First-principles data

Compound	Space group	Functional	Result
ordered IrGa0.2Al0.8	P4/mmm	r2SCAN	3p-projected electron count per Al site in the occupied bands 2.1; Al 3p-band center vs. E_F (occupied states) -5.83 eV
Pt4B	I41/amd	r2SCAN	imaginary dielectric function ε_2 (interband only) at 3 eV 11; imaginary dielectric function ε_2 (interband only) at 5 eV 7.9
Na2MnTiF8	Cmmm	r²SCAN+U	atomic volume 13.5 Å^3/atom
hexagonal Gd(OH)3	-	r2SCAN	B/G ratio 2.51; speed of longitudinal sound waves 4.68 km s⁻¹; shear wave velocity 2.39 km s⁻¹; mean sound speed 2.67 km s⁻¹; Debye temperature θ_D 383 K; minimum lattice thermal conductivity κ_min 1.2 W/(m K)
KBiCl6	P1	r²SCAN with spin–orbit coupling	spin splitting ΔE_VB 5 meV; spin-splitting energy ΔE (CB) 170 meV
Ta3CSb	Cmcm	r2SCAN	bulk elastic modulus 181 GPa
Sr2ZrMoO6	P21/c	r²SCAN+U	average partial charge on strontium by Bader partitioning 1.62 e; average partial charge on zirconium by Bader partitioning 2.62 e; average partial charge on molybdenum by Bader partitioning 2.36 e; average partial charge on oxygen by Bader partitioning -1.37 e
Ba2SnAsP	P21/m	r²SCAN+rVV10	C11 67.5 GPa; C12 21.3 GPa; C13 24.4 GPa; C22 63.4 GPa; C23 22.8 GPa; C33 63.0 GPa
SrPdTe	P63/mmc	r²SCAN+rVV10	shear elastic modulus 28.8 GPa; tensile modulus 74.7 GPa; Poisson's ratio 0.30; density 6.82 g/cm3; bulk modulus 57.1 GPa; universal elastic anisotropy index 0.40
Cs4MnSe4	Ccce	r²SCAN+rVV10	Mn atomic magnetic moment μ(Mn) 3.14 Bohr magnetons; Se atomic magnetic moment μ(Se) -0.07 Bohr magnetons
Co3FeS8	R-3	r2SCAN	density of states at the Fermi energy 0.30 per eV per atom
Ta5Mo3	P2/m	r2SCAN	unscreened Drude ħω_p 5.86 eV; lowest principal unscreened plasma frequency 5.29 eV; lowest volume plasmon energy E_p 14.79 eV; plasmonic quality factor −ε_1/ε_2 at 633 nm 0.02; α_s (opaque sample) 36 %; visible light transmittance of a 10 nm film 20 %